Task: estimate the optPBE-vdW result for tetragonal Sc5IrZn4 (space group P4/mmm).
Answer: density of states within about 0.4 eV of the Fermi level 0.761 states/eV per atom